First-principles data

monoclinic CsRb2InBr4 (#10), +1.2% [010] uniaxial strain | r2SCAN | energy relative to the unstrained cell: 0.200 meV/atom | uniaxial stress, positive in tension: 0.128 GPa
GaBP2 (R3m), +3% biaxial strain in the (0001) plane, other dimensions held | PET-OMAD-S+D3(BJ) (machine-learned potential) | energy relative to the unstrained cell: 21.02 meV/atom | mean in-plane stress, positive in tension: 6.888 GPa
trigonal LaPtSbO6 (#149), +1.6% biaxial strain in (0001), no Poisson relaxation | PBEsol | energy relative to the unstrained cell: 8.221 meV/atom | mean in-plane stress, positive in tension: 5.767 GPa
K2LiScI2Br4 (I4/m), +0.75% biaxial strain in the (110) plane | PBEsol | energy relative to the unstrained cell: 0.371 meV/atom | mean in-plane stress, positive in tension: 0.253 GPa
LiNbO3-type ZnTiO3 (#161), biaxial ε∥ = +3%, (0001) plane | rigid-ion Morse (force field) | energy relative to the unstrained cell: 21.59 meV/atom | mean in-plane stress, positive in tension: 10.94 GPa
hexagonal Mg3N2 (#194), -2.25% biaxial strain in (0001), no Poisson relaxation | PBEsol | energy relative to the unstrained cell: 12.73 meV/atom | mean in-plane stress, positive in tension: -7.619 GPa
MoSi2-type Au2Al (I4/mmm), +1.6% uniaxial strain along [110], other dimensions held | EAM (force field) | energy relative to the unstrained cell: 2.351 meV/atom | uniaxial stress, positive in tension: 2.652 GPa
ferroelectric LiNbO3 (#161), +1.2% [0001] uniaxial strain | PET-OMat-S (machine-learned potential) | energy relative to the unstrained cell: 0.796 meV/atom | uniaxial stress, positive in tension: 2.003 GPa
trigonal GaInAsSb (#156), biaxial ε∥ = +0.75%, (11-20) plane | PBEsol | energy relative to the unstrained cell: 1.067 meV/atom | mean in-plane stress, positive in tension: 0.796 GPa
BaZrO3 (I4/mcm), +3% biaxial strain in the (001) plane | r2SCAN (remark: doubtful) | energy relative to the unstrained cell: 26.81 meV/atom | mean in-plane stress, positive in tension: 9.119 GPa
tetragonal Pd4Se (#114), +1.2% [001] uniaxial strain | PET-OMAD-S (machine-learned potential) | energy relative to the unstrained cell: 0.566 meV/atom | uniaxial stress, positive in tension: 0.954 GPa
trigonal HfZrS4 (#164), +2.25% biaxial strain in (0001), no Poisson relaxation | rev-vdW-DF2 | energy relative to the unstrained cell: 10.93 meV/atom | mean in-plane stress, positive in tension: 3.379 GPa
B3 BeS, biaxial ε∥ = +2%, (110) plane | r2SCAN | energy relative to the unstrained cell: 7.686 meV/atom | mean in-plane stress, positive in tension: 4.255 GPa
trigonal AgAlS2 (#156), strained +1.12% in shear between [0001] and [11-20] | PBEsol+D3(BJ) | energy relative to the unstrained cell: 0.089 meV/atom | shear stress: 0.145 GPa
trigonal B2NP (#156), biaxial ε∥ = +3%, (10-10) plane | GFN1-xTB (tight binding) | energy relative to the unstrained cell: 26.70 meV/atom | mean in-plane stress, positive in tension: 15.05 GPa
Sn3Si2Ge (Imm2), -1.5% biaxial strain in the (001) plane | PBEsol | energy relative to the unstrained cell: 3.959 meV/atom | mean in-plane stress, positive in tension: -1.573 GPa
Ba4PoTe3 (Pm-3m), +0.8% biaxial strain in the (001) plane | PET-MAD-S 1.6 (machine-learned potential) | energy relative to the unstrained cell: 1.334 meV/atom | mean in-plane stress, positive in tension: 0.597 GPa
Sc2CuAgSn2S6 (Cm), +2% uniaxial strain along [100], other dimensions held | PBEsol | energy relative to the unstrained cell: 1.386 meV/atom | uniaxial stress, positive in tension: 1.070 GPa
CsKSb2SSe3 (P1), -2.25% biaxial strain in the (001) plane | r2SCAN | energy relative to the unstrained cell: 2.461 meV/atom | mean in-plane stress, positive in tension: -0.484 GPa
rhombohedral In5NP4 (#160), +3% [0001] uniaxial strain, lateral dimensions fixed | GFN1-xTB (tight binding) | energy relative to the unstrained cell: 7.470 meV/atom | uniaxial stress, positive in tension: 3.163 GPa
triclinic Ba2Te2SeS (#1), +2.4% biaxial strain in (001), no Poisson relaxation | PET-OMat-S (machine-learned potential) | energy relative to the unstrained cell: 7.418 meV/atom | mean in-plane stress, positive in tension: 1.214 GPa
monoclinic Ca3WO6 (#12), +3% [100] uniaxial strain | PBEsol | energy relative to the unstrained cell: 6.619 meV/atom | uniaxial stress, positive in tension: 5.399 GPa
monoclinic AlGaTe3 (#9), biaxial ε∥ = +2%, (100) plane | r2SCAN | energy relative to the unstrained cell: 4.452 meV/atom | mean in-plane stress, positive in tension: 1.033 GPa
cubic MnCo (#221), +3.6% biaxial strain in (110), no Poisson relaxation | HSE06 (remark: doubtful) | energy relative to the unstrained cell: 13.77 meV/atom | mean in-plane stress, positive in tension: 5.806 GPa